Computed values

rev-vdW-DF2 predicts that Ru(CO)₅ on H-precovered Ru(0001) (7.5 H/nm²) (1.59 nm² surface supercell) (remark: a ligand is bound by another atom than usual; it may split as it lands) has a sum of net atomic Bader charges over the adsorbate of -1.12 e, a change in surface work function after adsorption of 0.28 eV and a wavenumber of the stiffest harmonic adsorbate mode of 2031 1/cm.